compound; case; functional; remark; bulk-to-segregation-site energy difference for the solute, substitutional in bulk RuAl as reference (negative = exothermic segregation) [eV]
S-for-Ru substitution at the Σ7 (321)[-111] STGB of CsCl-type RuAl; most compressed Ru substitutional site, solute coverage 1/1.00 nm⁻²; r2SCAN meta-GGA; "not checked against measurements; the solute relaxes over 1 Å off that site"; -1.29